Simulation summary

Compound	Space group	Functional	Result
cesium thulium beryllium selenide CsTmBeSe3	P21/m	r²SCAN+rVV10	electron mass (along b) 0.25 m_e; electron mass (at 5° from a) 0.95 m_e; electron mass (at 5° from the normal to the ab plane) 2.1 m_e
B9 Ba3 In1 O18	P63/m	r²SCAN	electron mass (in the ab plane) 0.77 m_e; electron mass (along c) 0.51 m_e
RbBa2LaTe4	P2/m	r²SCAN+rVV10	electron mass (along b) 0.33 m_e; electron mass (along [101]) 0.34 m_e; electron mass (along [10−1]) 3.6 m_e
cesium barium cobalt fluoride CsBa2Co2F11	I-4m2	r²SCAN+U	electron mass (in the ab plane) 42 m_e
strontium mercury rhenium oxide SrHgRe2O8	C2/m	r²SCAN+rVV10	electron mass (along b) 1.4 m_e; electron mass (along a) 1.4 m_e; electron mass (along c) 5.3 m_e
C4H20I8N2O4Sb2	P21/c	r²SCAN+rVV10	electron mass (at 7° from c) 1.4 m_e; electron mass (along b) 2.5 m_e; electron mass (at 7° from the normal to the bc plane) 4.8 m_e
Cs2VI2Cl4	Immm	r²SCAN+U+rVV10	electron mass (along c) 2.0 m_e; electron mass (along b) 3.3 m_e; electron mass (along a) 3.9 m_e
brucite Mg(OH)2	P-3m1	r²SCAN+rVV10	electron mass (in the ab plane) 0.44 m_e; electron mass (along c) 0.50 m_e
Ra2Ca2Sb2O	I4/mmm	r²SCAN+rVV10	electron mass (in the ab plane) 0.17 m_e; electron mass (along c) 1.1 m_e
zinc phosphide ZnP4	P21/c	r²SCAN	electron mass (at 19° from the normal to the bc plane) 0.27 m_e; electron mass (at 19° from c) 0.61 m_e; electron mass (along b) 0.65 m_e
lanthanum manganese aluminum sulfide La3MnAlS7	P63	r²SCAN	electron mass (in the ab plane) 15 m_e; electron mass (along c) 2.7 m_e
magnesium nickel oxide Mg2Ni3O8	P63mc	r²SCAN+U	electron mass (in the ab plane) 1.6 m_e; electron mass (along c) 2.2 m_e
Ba2GeO4	P21/c	r²SCAN	electron mass (at 31° from the normal to the ab plane) 0.39 m_e; electron mass (at 31° from a) 0.44 m_e; electron mass (along b) 0.45 m_e
As1 Br1 Hg2	Pmma	r²SCAN+rVV10	electron mass (along b) 0.050 m_e; electron mass (along a) 0.27 m_e; electron mass (along c) 0.27 m_e
sodium calcium magnesium antimonide Na2CaMgSb2	Pmc21	r²SCAN+rVV10	electron mass (along b) 0.41 m_e; electron mass (along a) 0.72 m_e; electron mass (along c) 2.0 m_e
cesium rubidium cadmium hydride CsRb2CdH5	I4/mcm	r²SCAN	electron mass (in the ab plane) 0.66 m_e; electron mass (along c) 0.59 m_e
strontium bismuth gallium selenide Sr2BiGaSe5	Cmc21	r²SCAN+rVV10	electron mass (along a) 0.14 m_e; electron mass (along c) 0.31 m_e; electron mass (along b) 0.57 m_e
HgZnTe2	R3m	r²SCAN+rVV10	electron mass (in the ab plane) 0.045 m_e; electron mass (along c) 0.065 m_e
thallium cerium samarium sulfide Tl2CeSmS4	P2/m	r²SCAN+rVV10	electron mass (at 11° from c) 3.4 m_e; electron mass (along b) 3.6 m_e; electron mass (at 11° from the normal to the bc plane) 6.0 m_e
strontium copper scandium selenide SrCuScSe3	P21/m	r²SCAN	electron mass (along b) 0.35 m_e; electron mass (along a) 0.52 m_e; electron mass (normal to the ab plane) 24 m_e
potassium scandium hafnium selenide K2Sc2HfSe6	C2/m	r²SCAN+rVV10	electron mass (along b) 0.51 m_e; electron mass (at 2° from a) 0.58 m_e; electron mass (at 2° from the normal to the ab plane) 1.8 m_e
ZnGaAlO4	Imma	r²SCAN	electron mass (along b) 0.31 m_e; electron mass (along c) 0.32 m_e; electron mass (along a) 0.33 m_e
C16H12MnN2O4	P-1	r²SCAN+rVV10	electron mass (at 13° from the normal to the ab plane) 1.7 m_e; electron mass (at 14° from a) 1.9 m_e; electron mass (at 15° from the normal to the ac plane) 3.3 m_e
barium tantalum vanadium sulfide Ba2TaVS6	C2/m	r²SCAN	electron mass (along b) 0.44 m_e; electron mass (at 4° from a) 1.7 m_e; electron mass (at 4° from the normal to the ab plane) 13 m_e
chekhovichite (Bi2Te2O5(TeO3)2)	-	r²SCAN	electron mass (at 2° from a) 0.81 m_e; electron mass (along b) 2.1 m_e; electron mass (at 2° from the normal to the ab plane) 5.8 m_e
C8H9NO	P-1	r²SCAN+rVV10	electron mass (at 16° from [01−1]) 0.97 m_e; electron mass (at 3° from [011]) 2.3 m_e; electron mass (at 13° from the normal to the bc plane) 5.8 m_e
C24H18N4	P-1	r²SCAN+rVV10	electron mass (at 11° from [110]) 1.4 m_e; electron mass (at 4° from [1−10]) 3.9 m_e
Na2(O2)Cl	C2/m	r²SCAN	electron mass (at 8° from a) 3.2 m_e; electron mass (along b) 7.0 m_e; electron mass (at 8° from the normal to the ab plane) 37 m_e
sodium mercury fluoride Na5HgF8	I-4	r²SCAN	electron mass (in the ab plane) 23 m_e
thallium molybdenum oxide Tl2Mo7O22	C2/c	r²SCAN	electron mass (along b) 3.4 m_e; electron mass (at 3° from [101]) 5.0 m_e; electron mass (at 3° from [10−1]) 38 m_e
cesium lithium technetium iodide CsLiTcI6	P312	r²SCAN+rVV10	electron mass (in the ab plane) 3.5 m_e
Rb3LiNp2S6	C2/m	r²SCAN+rVV10	electron mass (along b) 4.8 m_e; electron mass (along a) 14 m_e